DFT results

- CeRuRh (space group Imma): r2SCAN meta-GGA net magnetic moment 0.00 μB/atom
- N₂S₃O₂ (space group C2/c): r2SCAN+rVV10 net magnetic moment 0.00 μB/atom
- ZnBeGe₂N₄ (space group Pc): r2SCAN+rVV10 net magnetic moment 0.00 μB/atom
- CaRhIn₄ (space group Pmma): r2SCAN meta-GGA net magnetic moment 0.00 μB/atom